Simulation summary

ordered CdS0.25Se0.75 (R3m)
functional: Stillinger-Weber (force field)
volume: 26.9 Å³ per atom